## A-type Y2O3 (P-3m1)
r2SCAN results
lattice mismatch strain on Si(111) (best symmetry-preserving match): 5.3 %
minimum matching area on Si(111) within 2% lattice mismatch: 154 Å²
in-plane strain for the best simple symmetry-conserving match to the silicon (111) substrate: 5.3 %
in-plane strain for the best simple epitaxial match to the silicon (111) substrate: 5.3 %